Calculations on magnesium hexaboride (space group Pm-3m, cubic) with HSE06 yield a theoretical band-gap energy of 0.4 eV.
Calculations on Ge2Te5 (space group C2/m) with HSE06 yield a theoretical band-gap energy of 0.3 eV.
With HSE06, we obtain for Sr3As2 (space group Fdd2) a theoretical band-gap energy of 1.4 eV.
Calculations on Hf6RuRh (space group I4/mmm, tetragonal) with HSE06 yield a theoretical band-gap energy of 0.0 eV.